Computed values

CH3(ads) on (CH3)3CN-precovered Mo(110) with a (CH3)3CN areal density of 2.9 × 10^14 cm⁻², 1.75 nm² cell / rev-vdW-DF2 (remark: this method missed its lab check on clean surfaces) / Ead (negative = bound) -2.55 eV
SiH4 adsorbate on Ni/Si-terminated NiSi(111) with a preadsorbed dmap density of 1.9 nm⁻², 1.54 nm² cell, dmap: 1-dimethylamino-2-propoxide / r2SCAN+rVV10//rev-vdW-DF2 (remark: the same calculation in rev-vdW-DF2 missed its lab check on clean surfaces; an adsorbed state may be short-lived; the layer has a lower arrangement that the search missed) / Ead (negative = bound) -0.48 eV
C2H4/β-Si3N4(0001) (clean surface), coverage 0.67 per nm², intact / ωB97M-V//r2SCAN+rVV10 (remark: not checked against measurements; the surface is metastable, as it has a lower form) / energy of adsorption, negative when adsorption is favorable -2.72 eV
EtSH adsorbed on fluorinated monoclinic ZrO2(001), with 7.5 bridging F per nm², coverage 0.93 per nm², intact / r2SCAN+rVV10 (remark: not checked against measurements) / energy of adsorption, negative when adsorption is favorable -1.13 eV
SiHCl3 on Si(111) terminated by one Cl atom per surface Si atom, coverage 0.87 per nm², intact / RPBE-D3//r2SCAN+rVV10 (remark: not checked against measurements) / energy of adsorption, negative when adsorption is favorable -0.26 eV
CO(ads) on RuAl(110) with Al/Ru termination / optB88-vdW//rev-vdW-DF2 (remark: the same calculation in rev-vdW-DF2 missed its lab check) / Ead (negative = bound) -2.20 eV / formation energy taking CH4(g), H2O(g) and H2(g) as reference states 0.43 eV
Ta(NtBu)(NEt2)3 adsorbed on fluorinated bixbyite Y2O3(111), with 3.1 bridging F per nm², coverage 0.52 per nm², intact / r2SCAN+rVV10 (remark: not checked against measurements; a bond of the surface opens) / energy of adsorption, negative when adsorption is favorable -1.81 eV
NH2 on Ge(111) terminated by one Cl atom per surface Ge atom, coverage 0.80 per nm², intact / r2SCAN+rVV10 (remark: not checked against measurements; distant slab atoms move, so it may depend on the cell's size) / energy of adsorption, negative when adsorption is favorable -0.97 eV